## orthorhombic BaIn₂Al₂ (#44), (010) surface plane, 4.7 Å thick
GGA-PBEsol results
density of states within about 0.2 eV of the Fermi level: 0.831 states/eV per atom

## quartz-type GeO₂
mBJ results
remark: doubtful
hole mass (harmonic mean over directions): 5.774 m_e